First-principles data

| crystal | system | functional | remark | result |
|---|---|---|---|---|
| H interstitial near the amorphous HfO$_{2}$/amorphous In$_{3}$GaZn$_{2}$O$_{8}$ interface | distance to interface 2 = 0.1 Å, in a-HfO$_{2}$, CN(O) = 1 at q = +1, CN(Hf) = 1 and CN(In) = 1 at q = -1 | TASK | one site in one model; one charge is only metastable; its depth differs with its charge; the same calculation in HSE06 missed its lab check | transition level above valence band of amorphous In3GaZn2O8 (+1/-1) 2.60 eV |
| V_O near the a-Al$_{2}$O$_{3}$/a-In$_{3}$GaZn$_{2}$O$_{8}$ interface | at a depth of 4.2 Å in amorphous In$_{3}$GaZn$_{2}$O$_{8}$ from interface 2, 3-fold coordinated by In | r²SCAN | one site in one model; one charge is only metastable; the glass itself may hold the carrier; the defect moves or rebonds away from this site; not converged with the cell's size; a lower structure may be missing; the same calculation in HSE06 missed its lab check | transition level above valence band of amorphous In3GaZn2O8 (+2/0) 1.88 eV |